| Crystal | Symmetry | Functional | Remark | Result |
|---|---|---|---|---|
| P63/mmc Zr2InN(0001) on P6/mmm Li3N(11-20) | - | r2SCAN+rVV10 with HSE06 band edges | this method failed a lab check: a barrier's change between two metals on one substrate | E_c − E_F at the interface 0.462 eV; E_F − E_v at the interface 1.55 eV |
| W on top of a-Al2O3 | - | r2SCAN | a learned potential made the glass | vacuum work function of the separated metal slab 4.41 eV; unrelaxed work of separation 2.44 J/m² |
| hexagonal SrCuAs(0001) on a rhombohedral Al2O3(0001) substrate | - | r2SCAN+rVV10 with HSE06 band edges | - | valence band offset ΔE_v (positive if lower in Al2O3) 5.67 eV; conduction band offset ΔE_c (positive if lower in Al2O3) -2.00 eV |
| R-3m Ti8C5(01-12) on Fm-3m TaN(100) | - | r2SCAN+rVV10 | - | interfacial work of separation 4.90 J/m²; closest atomic contact across the interface 2.06 Å; work function of Ti8C5 minus that of TaN 1.01 eV |
| tetragonal MgF2(100) on a rhombohedral BaGeF6(01-12) substrate, lattice match 2 | - | r2SCAN+rVV10 with HSE06 band edges | - | valence band offset ΔE_v (positive if lower in BaGeF6) -0.736 eV; conduction band offset ΔE_c (positive if lower in BaGeF6) 0.340 eV |
| Fm-3m AgBr(100) on I41/amd Mg2NF(001) | - | r2SCAN+rVV10 with HSE06 band edges | - | valence band offset ΔE_v (positive if lower in Mg2NF) 0.218 eV; conduction band offset ΔE_c (positive if lower in Mg2NF) -1.51 eV |
| tetragonal CsAuCl3(100) on tetragonal ZrO2(100), lattice match 4 | - | r2SCAN+rVV10 | - | interfacial work of separation 0.475 J/m²; closest atomic contact across the interface 2.67 Å; interfacial dipole energy 0.222 eV |
| R-3 MgPSe3(0001) on P21/m V2O5(001) | - | r2SCAN+rVV10 | - | interfacial work of separation 0.212 J/m²; closest atomic contact across the interface 3.15 Å; interfacial dipole energy -1.17 eV |
| tetragonal Ti5Si4(100) on rhombohedral InSe(0001) | - | r2SCAN+rVV10 | - | closest atomic contact across the interface 2.45 Å; interfacial dipole energy -1.28 eV |
| hexagonal MgB2(0001) on orthorhombic V2MoO8(010) | - | r2SCAN+rVV10 | - | closest atomic contact across the interface 1.94 Å; interfacial dipole energy -2.41 eV |
| spinel ZnRh2O4(100) on cubic AgBr(100) | - | r2SCAN+rVV10 | - | interfacial work of separation 1.09 J/m²; closest atomic contact across the interface 2.22 Å; interfacial dipole energy -0.256 eV |
| CsCl-type TmTl(110) on half-Heusler ThNiSn(110) | - | r2SCAN+rVV10 | this method failed a lab check: work of separation | interfacial work of separation 2.10 J/m² |
| SrCd4Sn2 | Cmmm | r2SCAN | - | incompressibility 48 GPa |
| hexagonal AlN(10-10) on trigonal Se(10-10) | - | r2SCAN+rVV10 | - | interfacial work of separation 0.770 J/m²; closest atomic contact across the interface 1.99 Å; interfacial dipole energy 0.0106 eV |
| Fm-3m Rb2Te(110) on Fd-3m Si(100), fit 4 | - | r2SCAN+rVV10 with HSE06 band edges | - | valence band offset ΔE_v (positive if lower in Si) -1.20 eV; conduction band offset ΔE_c (positive if lower in Si) 0.208 eV |
| I4/mcm Cr5B3(001) on I-4 ZnAl2Se4(100) | - | r2SCAN+rVV10 | - | closest atomic contact across the interface 2.41 Å; interfacial dipole energy -1.81 eV |
| δ-NbN(100) on cubic LaAlO3(110) | - | r2SCAN+rVV10 | - | closest atomic contact across the interface 2.05 Å; interfacial dipole energy -0.195 eV |
| R-3m CuAlO2(01-12) on P-3m1 La2O3(0001) | - | r2SCAN+rVV10 with HSE06 band edges | - | valence band offset ΔE_v (positive if lower in La2O3) 0.971 eV; conduction band offset ΔE_c (positive if lower in La2O3) -0.806 eV |
| cubic SrO(100) on an antiperovskite Sr3BiN(110) substrate, lattice match 2 | - | r2SCAN+rVV10 with HSE06 band edges | - | valence band offset ΔE_v (positive if lower in Sr3BiN) -3.24 eV; conduction band offset ΔE_c (positive if lower in Sr3BiN) 0.814 eV |
| β-SiB3(010) on tetragonal Ba2CaWO6(112) | - | r2SCAN+rVV10 | - | interfacial work of separation 2.15 J/m²; closest atomic contact across the interface 1.67 Å; interfacial dipole energy 1.66 eV |
| R-3m PdCoO2(0001) on Fm-3m Au(111) | - | r2SCAN+rVV10 | - | interfacial work of separation 3.65 J/m²; closest atomic contact across the interface 2.80 Å; work function of PdCoO2 minus that of Au -0.968 eV |
| bilayer with WTe2 on top of PdSe2 | - | r2SCAN+rVV10 with HSE06 band edges | - | conduction band offset ΔE_c (positive if lower in PdSe2) 0.0300 eV |
| rhombohedral Bi3Se4(0001) on hexagonal MoTe2(0001) | - | r2SCAN+rVV10 | - | closest atomic contact across the interface 3.62 Å; interfacial dipole energy 0.0589 eV |
| LaScO3/La0.5Bi0.5ScO3 on LaInO3(001) | - | a dielectric-dependent hybrid+SOC | - | valence band offset ΔE_v (positive if lower in La0.5Bi0.5ScO3) -0.641 eV; calculated band gap of LaScO3 6.05 eV; calculated band gap of La0.5Bi0.5ScO3 3.86 eV |